Calculated properties

At the rev-vdW-DF2 level, PCH3* → CH3* + P* on Al/Cu-terminated η2-CuAl(001) (axes b < c < a) (remark: not checked against measurements) shows a reaction energy at infinite separation of the adsorbed species of -0.65 eV.

According to TASK, interstitial C near the interface of nitrided SiO2 on 4H-SiC(11-20) (0.9 Å into the 4H-SiC from interface 2, bonded to 1 O at charge +2, bonded to 1 N + 3 Si at charge -2) (remark: one site in one model; shallow levels aren't counted; includes a wider rearrangement of the stack; its depth differs with its charge) has a q(E_F = E_VBM), 4H-SiC of 2 e and a stable charge state for E_F at the 4H-SiC conduction band minimum of -2 e.